First-principles data

With r²SCAN+rVV10, we obtain for rock salt ZnO with Mg on 25% of the cation sites (stress-free, one quasi-random Zn36Mg12O48 cell) (remark: this method missed its lab check) an energy relative to the wurtzite phase of 49.4 meV per formula unit.
Calculations on rock salt-type Ga0.75Sc0.25N:In (12.5% of cations) (stress-free, one quasi-random Ga30Sc12In6N48 cell) with r2SCAN (remark: the same calculation in r2SCAN+rVV10 missed its lab check) yield an energy relative to the wurtzite phase of 494.4 meV per formula unit.
With PBEsol, we obtain for rocksalt-structured AlN with substitutional Zr (6.25% of cation sites) and charge-compensating cation vacancies (2.08% of cation sites) (stress-free, one quasi-random Al44Zr3N48 cell) (remark: the same calculation in r2SCAN+rVV10 missed its lab check) an energy relative to the wurtzite phase of 157.3 meV per formula unit.
With LDA, we obtain for zinc blende Al0.75Sc0.25N with Gd on 12.5% of the cation sites (stress-free, one quasi-random Al30Sc12Gd6N48 cell) (remark: not checked against measurements) an energy relative to the wurtzite phase of 111.3 meV per formula unit.
Calculations on rocksalt AlN with O on 12.5% of the anion sites and compensating vacancies on 4.17% of the cation sites (stress-free, Al46N42O6 cell) with PBEsol (remark: the same calculation in r2SCAN+rVV10 missed its lab check) yield an energy relative to the wurtzite phase of 177.0 meV per formula unit.
With HSE06 on r²SCAN+rVV10 geometries, we obtain for GaN in the NaCl (B1) structure containing 33.3% calcium and 16.7% tantalum on the metal sites (stress-free, one quasi-random Ga24Ca16Ta8N48 cell) (remark: the same calculation in r2SCAN+rVV10 missed its lab check) an energy relative to the wurtzite phase of 148.7 meV per formula unit.
Calculations on AlN in the NaCl (B1) structure containing 8.33% zinc and 8.33% silicon on the metal sites (stress-free, one quasi-random Al40Zn4Si4N48 cell) with r²SCAN+rVV10 (remark: this method missed its lab check) yield an energy relative to the wurtzite phase of 380.6 meV per formula unit.
With r²SCAN+rVV10, we obtain for layered hexagonal (held flat) AlN with Y on 25% of the cation sites, with the dopants filling whole columns along c (stress-free, Al36Y12N48 cell) (remark: not checked against measurements) an energy relative to the wurtzite phase of 309.9 meV per formula unit.
With LDA, we obtain for Gd-doped layered hexagonal Ga0.75Sc0.25N (2.08% of cation sites, layers held flat) (stress-free, one quasi-random Ga35Sc12GdN48 cell) (remark: not checked against measurements) an energy relative to the wurtzite phase of 243.8 meV per formula unit.
Calculations on sphalerite-type Al0.67Sc0.33N with Ga occupying 25% of the cation sublattice (stress-free, one quasi-random Al20Sc16Ga12N48 cell) with r²SCAN+rVV10 (remark: not checked against measurements) yield an energy relative to the wurtzite phase of 85.7 meV per formula unit.
Calculations on B-doped layered hexagonal GaN (12.5% of cation sites, layers held flat) (stress-free, one quasi-random Ga42B6N48 cell) with PBEsol (remark: not checked against measurements) yield an energy relative to the wurtzite phase of 404.8 meV per formula unit.
Calculations on sphalerite-type Ga0.75Sc0.25N with Al occupying 25% of the cation sublattice (stress-free, one quasi-random Ga24Sc12Al12N48 cell) with HSE06 on r²SCAN+rVV10 geometries (remark: not checked against measurements) yield an energy relative to the wurtzite phase of 63.5 meV per formula unit.
Calculations on zinc-blende-type AlN alloyed with Mg and Sn at cation fractions of 4.17% and 4.17%, respectively (stress-free, one quasi-random Al44Mg2Sn2N48 cell) with r²SCAN+rVV10 (remark: not checked against measurements) yield an energy relative to the wurtzite phase of 55.9 meV per formula unit.
With r2SCAN, we obtain for rock salt-type Al0.75Sc0.25N:Ga (25% of cations) (stress-free, one quasi-random Al24Sc12Ga12N48 cell) (remark: the same calculation in r2SCAN+rVV10 missed its lab check) an energy relative to the wurtzite phase of 328.6 meV per formula unit.
Calculations on layered hexagonal (held flat) ZnO with Mg on 16.7% of the cation sites (stress-free, one quasi-random Zn40Mg8O48 cell) with LDA (remark: not checked against measurements) yield an energy relative to the wurtzite phase of 88.4 meV per formula unit.
Calculations on sphalerite-type GaN with Lu occupying 16.7% of the cation sublattice (stress-free, one quasi-random Ga40Lu8N48 cell) with r2SCAN (remark: not checked against measurements) yield an energy relative to the wurtzite phase of 39.5 meV per formula unit.